At the LDA level, InNiMg5 (P4/mmm) shows a calculated band gap of 0.00 eV.
At the SevenNet-0 (machine-learned potential) level, Cu2PtCo2 (R-3m) shows a Hill-averaged shear modulus G_H of 54.08 GPa, a Hill-averaged Young's modulus of 148.0 GPa, an elastic stiffness coefficient c11 of 300.2 GPa, an elastic stiffness coefficient c12 of 158.9 GPa, an elastic stiffness coefficient c13 of 120.2 GPa and an elastic stiffness coefficient c33 of 290.0 GPa.
At the LDA+U level, β1-potassium hexafluorouranate(IV) (remark: doubtful; without LO-TO splitting) shows a highest-frequency Γ mode without LO–TO splitting of 466 1/cm.
At the HSE06 level, CdMg2S2Te (Cmc2_1) (lattice fixed to that of Mg2ZnS2Te) shows a calculated smallest direct gap of 3.332 eV.
At the r2SCAN level, GaScHf4N2 (P-6m2) shows a crystallographic density D_x of 10.81 g/cm³, an average nearest-neighbor distance ⟨d_NN⟩ of 2.438 Å, a unit-cell parameter a of 3.222 Å, a cell length c of 14.63 Å and an average Sc-site bond length (12 nearest neighbors) of 3.219 Å.
According to r2SCAN, LaFI2 (R3m) has an electron effective mass of 1.27 m_e.
At the SCC-DFTB+LJ (tight binding) level, C40H24S2 (P-1) (at p = 2 GPa) (remark: doubtful) shows an electron effective mass of 2.83 m_e.
At the r2SCAN level, V2Se3 (P-31c) shows a volume per atom of 20.4 Å^3/atom.
At the RPA@r²SCAN level, PdMo (Pm-3m) shows a ΔE (vs. Pmma phase) of 488.3 meV per atom.
At the r2SCAN level, Cu5Zn4Ga (P4/mmm) shows a calculated band gap of 0.00 eV.
At the r2SCAN level, Al4RhCoIr (Amm2) (under biaxial strain of -1% in the (001) plane) shows a volume per atom of 13.9 Å^3/atom.
At the PBEsol+DMFT level, VS2 (vanadium disulfide) (R-3m) (remark: not the ground state) shows a max. long-lived d moment (PM state) of 0.388 Bohr magnetons, a maximum equal-time d-shell moment of 1.824 Bohr magnetons and a quasiparticle mass renormalization of 1.382.
At the r²SCAN+rVV10 level, SnLa4AsTe2 (P2/m) (lattice fixed to that of La4GeAsTe2) shows a mean density of states in a window of roughly ±0.2 eV centred on E_F of 0.320 states/eV per atom.
According to SCAN, SiGe (P-4m2) has a median optical transition energy of 3.973 eV.
According to PBEsol, Al5CoMn4 (P4/mmm) has a volume per atom of 12.4 Å^3/atom.
According to PBEsol, GdVO4 (I41/amd) (+1.5% uniaxial strain along [110]) has a magnetic moment of 1.17 μ_B/atom.
According to rev-vdW-DF2, YSbS (P4/nmm) has a heat of formation of -1.52 eV/atom.
According to SevenNet-l3i5 (machine-learned potential), SnPt2Ca5 (I4/mcm) has a bulk modulus of 40 GPa.
At the HSE06+D3(BJ) level, VZrHfTe6 (Cm) (ferromagnetically ordered) shows a largest atomic spin magnetic moment of 1.979 Bohr magnetons.
At the MS-B86bl level, LiLuNiPb (F-43m) (+1.5% biaxial strain in the (001) plane, other dimensions held) (remark: doubtful: the gap is so narrow that the bands may be inverted) shows an electron effective mass of 0.61 m_e.
At the r2SCAN level, HfSnPt2S8 (C2/m) shows a crystallographic density D_x of 6.010 g/cm³, an average nearest-neighbor distance ⟨d_NN⟩ of 2.431 Å, a unit-cell parameter a of 12.09 Å, a b of 7.171 Å, a cell length c of 7.324 Å and a conventional-cell β of 124.8 deg.
At the PET-OMAD-S (machine-learned potential) level, Zn3Mg3Se4Te2 (P3m1) shows a Hill-averaged shear modulus G_H of 16.59 GPa, a Hill-averaged Young's modulus of 44.67 GPa, an elastic stiffness coefficient c11 of 77.15 GPa, an elastic stiffness coefficient c12 of 36.80 GPa, an elastic stiffness coefficient c13 of 31.32 GPa and an elastic stiffness coefficient c33 of 81.47 GPa.
According to HSE06+D3, Ga2TeS (R3m) (under uniaxial strain of -2% in the [1-100] direction) has an electron effective mass of 0.20 m_e.
According to HSE06, Zn4Hg3CdTe8 (P3m1) has a calculated smallest direct gap of 0.795 eV.
According to SCAN, Pb2Ta2O7 (lead pyrotantalate) (C2/m) has a harmonic mean of the directional hole effective masses of 0.789 m_e.
At the LDA level, NbWRuCo5 (Pmm2) (remark: doubtful: the average over energy may be far from the value at the Fermi level itself, and can even change the other way) shows a mean density of states in a window of roughly ±0.2 eV centred on E_F of 0.922 states/eV per atom.
According to TM, Al4IrRh3 (P4/mmm) (under biaxial strain of -1% in the (110) plane) has a mean density of states in a window of roughly ±0.2 eV centred on E_F of 0.271 states/eV per atom.
According to PBEsol, In8Pd (I4/mmm) has a volume per atom of 23.8 Å^3/atom.
At the HSEsol level, Cr2ScGe2 (I4/mmm) (under biaxial strain of -1.5% in the (001) plane) shows a calculated band gap of 0.00 eV.
According to HSE06, SnLa2SrO6 (R3) (under biaxial strain of +2% in the (0001) plane) has a calculated band gap of 4.95 eV.
At the PET-OMat-S (machine-learned potential) level, Ni2PdCo3 (P2/m) shows a Hill-averaged shear modulus G_H of 86.49 GPa, a Hill-averaged Young's modulus of 223.6 GPa, a ν_VRH of 0.292, a longitudinal sound velocity v_l (polycrystalline) of 5.580 km s⁻¹, a transverse wave speed c_T in a polycrystalline solid of 3.022 km s⁻¹ and a θ_D from elastic constants of 442.2 K.
At the PBEsol level, Rb4SiO4 (rubidium orthosilicate) (P-1) (under uniaxial strain of -3% in the [100] direction) shows an energy difference ΔE with respect to the unstrained lattice of 2.330 meV per atom and a σ (uniaxial, tension positive) of -1.066 GPa.